Computed values

GdSI (space group Pmmn) by vdW-DF-cx => cell volume per atom 34 A^3/atom
MgInI3 (space group Cmcm) by r2SCAN => G 10 GPa, Young's modulus 24 GPa
Cs8PbSn3Te12 (space group P1) by HSE06+D3 => formation enthalpy -0.8 eV atom⁻¹
CaYAlSi (space group Amm2) by PBEsol => bulk modulus 62 GPa
Ni7Ir3 (space group C2/m), interstitial H atom by r2SCAN => binding energy of an extra hydrogen atom to the host lattice -0.26 eV, change in cell volume induced by one extra hydrogen atom 2.4 Å3, Δμ_tot of the cell upon incorporation of a single H atom -0.46 μB, loss of net moment upon insertion of a single hydrogen atom 0.46 μB
AgIr(SO4)2(001) slab (space group C2/m) by r2SCAN => VBM depth below vacuum 4.8 eV
Mg15GaTe16 (space group C2/m) by r2SCAN => magnetic moment 0.0 μB/atom
K14Pb17O24 (space group P1) by r2SCAN => magnetic moment 0.0 μB/atom
perovskite CeFeO3 by r2SCAN+U => magnetic moment 0.0 μB/atom
GeSeS (space group P21/c) by r2SCAN+rVV10 => bulk modulus 18 GPa
Sc8ThGe2S8 (space group Cmcm) by r2SCAN => crystal density 4.48 g/cm3, ΔE vs. competing phases 35 meV/atom, cohesive energy (E_coh) 5.56 eV atom⁻¹, D(EF) 0.35 per eV per atom
Nb7VN12 (space group Pm) by r2SCAN => magnetic moment 0.0 μB/atom
MgGa2Si(BO3)4 (space group R-3) by r2SCAN => magnetic moment 0.0 μB/atom
La3CrRu9Rh2As36 (space group P-3) by r2SCAN (remark: the magnetic order is undecided) => largest atomic magnetic moment 2.59 μB, μ0M 0.04 T, absolute DOS spin polarization at EF 71 %, energy change from FM to the most stable non-FM ordering 2 meV per magnetic atom
NaCaPr6Ni16In16 (space group C2/m) by PBEsol => G 26 GPa, Young's modulus 72 GPa
Sc7O6N3 (space group P-31m) by r2SCAN => crystal density 3.84 g/cm3, ΔE vs. competing phases 114 meV/atom, cohesive energy (E_coh) 6.84 eV atom⁻¹